Computed values

compound; system; method; remark; E_ads of the molecule (negative = bound) [eV]
pristine Ru(0001); "bis(ethylcyclopentadienyl)ruthenium adsorbed on a full inhibitor layer of 1-octanethiol (bound by OctSH → C8H17S* + ½ H2; 5.7 per nm²), less one molecule per cell,, 1.57 nm² periodic slab model"; optB88-vdW//r2SCAN+rVV10; "not checked against measurements; the reference layer relaxed to a lower form"; -0.74
pristine Cu(111); "tricarbonyl(trimethylenemethane)ruthenium adsorbed on a full inhibitor layer of thiophene (bound by thiophene → C4H3S* + ½ H2; 4.7 per nm²), less one molecule per cell,, 1.48 nm² periodic slab model"; r2SCAN+rVV10; "not checked against measurements; the inhibitors move aside, over an unknown barrier"; -0.55
α-cristobalite SiO2(101) with 4.9 Si-H per nm²; tetrakis(ethylmethylamido)hafnium adsorbed, 1.63 nm² cell; HSE06-D3(BJ)//r2SCAN+rVV10; not checked against measurements; -0.86
bare TiN(100) slab; "MoO2Cl2 adsorbed on a full inhibitor layer of butylsilane (bound by SiH3(nBu) → SiC4H11* + ½ H2; 5.6 per nm²), less one molecule per cell,, 1.78 nm² periodic slab model"; r2SCAN+rVV10; "not checked against measurements; it binds more strongly between the inhibitors"; -0.51